At the r2SCAN+rVV10 level, the etch step (*O)2Si(OH)2 + H2O(g) → (*O)Si(OH)3 + *OH (H2O breaking the Si-O back bond, with a neighbouring group of the surface as the proton's relay; once the site has reacted with 1 H2O) on single-silanol-terminated (101) surface of α-cristobalite SiO₂ with a hydroxyl density of 4.9 nm⁻² (1.63 nm² cell) shows a lower bound on the magnitude of the TS imaginary frequency of 712 cm⁻¹.
According to r2SCAN+rVV10, the etch step F2(g) → F (on a further Si) + F (on a further Si and its neighbour Si), with the surface's Si-Si parted (the first reaction of F2 near the C-Si dimer bond of (*Si)2(*SiF)CF; C in place of the reacting Si atom) on Si(100)(2×1) with two F atoms per dimer (one on each Si) (1.18 nm² cell) (remark: so low a frequency is only rough) has a lower bound on the magnitude of the TS imaginary frequency of 120 cm⁻¹.